Computed values

According to HSE, scheelite gadolinium tantalate has a theoretical min. direct gap of 6.39 eV and a theoretical band-gap energy (incl. SOC) of 6.11 eV.

At the HSE level, Sr3RuN3 (Cmcm) shows a theoretical min. direct gap of 0.93 eV.

According to HSE, Ca4(CN2)N2 (Pnma) has a theoretical min. direct gap of 2.79 eV and a theoretical band-gap energy (incl. SOC) of 2.79 eV.

At the HSE level, C17H16ClN3O2 (P-1) shows a theoretical min. direct gap of 2.86 eV and a theoretical band-gap energy (incl. SOC) of 2.83 eV.

According to HSE, Li2MnSnCl8 (P2/m) has a theoretical min. direct gap of 2.73 eV and a theoretical band-gap energy (incl. SOC) of 2.68 eV.

At the HSE level, K2Bi2Al2O7 (P-3m1) shows a theoretical min. direct gap of 4.70 eV, a theoretical band-gap energy (incl. SOC) of 4.49 eV and a theoretical direct gap E_g,dir with spin-orbit coupling included of 4.64 eV.

At the r²SCAN level, Tl2HfTe3O12 (R-3m) shows a theoretical min. direct gap of 3.00 eV and a theoretical band-gap energy (incl. SOC) of 2.54 eV.

According to r2SCAN+U+rVV10, Cs2CdCrCl6 (I4/mmm) has a theoretical min. direct gap of 1.07 eV.

At the r2SCAN+U level, Cu3Mn2F12·12H2O (P-1) shows a theoretical min. direct gap of 1.96 eV.

At the HSE level, K2NbCl4F2 (C2/m) shows a theoretical min. direct gap of 2.57 eV.

At the HSE level, SiC3H9Cl (P21/m) shows a theoretical min. direct gap of 7.31 eV and a theoretical band-gap energy (incl. SOC) of 7.31 eV.

According to HSE, Ca2AsBr (C2/c) has a theoretical min. direct gap of 2.09 eV and a theoretical band-gap energy (incl. SOC) of 2.06 eV.